Q: What does MEAM (force field) give for monoclinic Mn₃Fe₂Co (Cm, #8)?
A: The bulk modulus is 159 GPa.

Task: estimate the r2SCAN meta-GGA result for monoclinic Cd₅ZnS₂Te₄ (Cm, #8) ((001) in-plane biaxial strain of +1.5%).
Answer: hole mass (harmonic mean over directions) 0.256 m_e, energy relative to the unstrained cell 3.135 meV/atom and mean in-plane stress, positive in tension 1.201 GPa

Q: What does DFT-LDA give for rhombohedral La₂MnAlO₆ (R3̄, #148) (remark: doubtful: it includes the strain energy of another functional's geometry)?
A: The formation energy is -3.25 eV/atom.

Task: estimate the r2SCAN meta-GGA result for monoclinic Y₃Sc₃AsSe₅ (Cm, #8).
Answer: volume 22.4 Å³/atom

Task: estimate the vdW-DF-cx result for Au3AgIn3Sb2 (F222).
Answer: density of states within about 0.4 eV of the Fermi level 0.334 states/eV per atom

Q: What does r2SCAN meta-GGA give for hexagonal NbCu₂ (P6/mmm, #191)?
A: The bulk modulus is 181 GPa.

Task: estimate the MS0 result for tetragonal Sr₂InAg₄Ga₃ (P4̄m2, #115) (remark: doubtful).
Answer: reflectance at 589 nm 76.21 % and extinction coefficient at 589 nm 4.076

Q: What does DFT-LDA give for CeSc2In3 (P4/mmm) (on the lattice of CeY2In3)?
A: The net magnetic moment is 0.12 μB/atom.